Calculated properties

Compound  Space group  Theory  Result
ZrNi4Cu  F-43m  DFT (r2SCAN)  shear modulus G 90.2 GPa; Young's modulus 234 GPa; Poisson's ratio ν 0.30; D_calc 8.73 g cm⁻³; bulk modulus under hydrostatic loading 195 GPa; universal anisotropy index A^U 0.08
ScRhZnGa  F-43m  DFT (r2SCAN)  interband contribution to ε2 at 0.5 eV 25; interband contribution to ε2 at 0.75 eV 8.8; interband contribution to ε2 at 1 eV 7.5; interband contribution to ε2 at 1.25 eV 11; interband contribution to ε2 at 1.5 eV 12; interband contribution to ε2 at 2 eV 18
Zr5SnSb2  I4/mcm  DFT (r2SCAN)  plasma frequency 2.40 eV; square root of the mean-square Fermi velocity 2.40 ×10⁵ m/s; bulk resistivity × electron mean free path 23.9 ×10⁻¹⁶ Ω m²; lowest plasma frequency ωp 1.86 eV; maximum plasma frequency 3.21 eV; product of resistivity and electron mean free path along the most favourable axis 15.2 ×10⁻¹⁶ Ω m²
Ba2Au6GaSi  Fm-3m  DFT (r2SCAN)  electron occupation of the 5p subshell per barium atom 6.0; EF-referenced center of mass of the occupied Ba 5p partial DOS -14.17 eV; electron occupation of the 5d subshell per gold atom 9.8; EF-referenced center of mass of the occupied Au 5d partial DOS -4.66 eV; electron occupation of the 4s subshell per gallium atom 1.3; EF-referenced center of mass of the occupied Ga 4s partial DOS -7.40 eV
CsRh(HF2)F4  P-1  DFT (r2SCAN)  spin splitting between the valence band edges 0.26 eV; energy of the other spin channel's band edge above the conduction band minimum 1.43 eV
MgTiPd4Zn2  P4/mmm  DFT (r2SCAN)  E_f -0.63 eV/atom
Sr2Pt4CuSn3  P-4m2  DFT (r2SCAN)  calculated energy gap including spin-orbit interaction 0.00 eV
YNb2Fe9  R-3m  DFT (r2SCAN)  Js 1.26 T; spin polarisation at the Fermi level 12 %
HfZrRu  I4mm  DFT (r2SCAN)  worst-axis resistivity scaling figure of merit ρ0 × λ 21.0 ×10⁻¹⁶ Ω m²
Y5Sc3S8  R-3m  DFT (r2SCAN)  E_f -2.19 eV/atom
Zn4Se3S  P-43m  r2SCAN shifted to the HSE06 gap  long-wavelength refractive index 2.42; clamped-ion dielectric permittivity ε(∞) 5.85; index of refraction at 589 nm 2.56; E_onset (direct absorption, α = 1/μm) 2.61 eV; calculated absorption onset relative to the band gap 0.02 eV; E_onset (direct absorption, α = 10/μm) 3.89 eV
RbHfF5  Cmce  hybrid DFT (HSE06)  calculated energy gap 9.11 eV